Crystal, Space group, Case, Functional, Remark, Result
LaBiAl2O6, P-3m1, -, GGA-PBEsol, doubtful: it includes the strain energy of another functional's geometry, ΔE_f -2.5 eV per atom
HfSi3C2Ge2, P3m1, -, vdW-DF-cx, -, density of states N(E) averaged over approximately E_F ± 0.4 eV 0.265 states/eV per atom
Sn3Si2C3, Amm2, -, PET-OMAD-S (machine-learned potential), -, V/N 18 Å³/atom
In5GaSe5S, P3m1, -1.5% strain applied along the [1-100] axis, PBEsol+D3, -, V/N 26 Å³/atom
Fe5Co2Pt3, P4/mmm, using the Fe5Co2Ni3 cell parameters, GGA-PBE, -, DOS at the Fermi level 1.157 states/eV per atom; electron spin polarization in an energy window around E_F 0.71 %; maximum site-projected spin moment 2.647 Bohr magnetons
B20 ruthenium monosilicide, -, "under uniaxial strain of +1.5% in the [001] direction, other dimensions fixed", GGA-PBE, -, strain energy 2.271 meV per atom; uniaxial normal stress (compression negative) 4.104 GPa
SbB2As3, P-6m2, -, PBE+D3(BJ), -, density of states N(E) averaged over approximately E_F ± 0.4 eV 0.177 states/eV per atom
In3P2As, P3m1, -, HSE06@PBE, -, calculated minimum vertical band gap 1.057 eV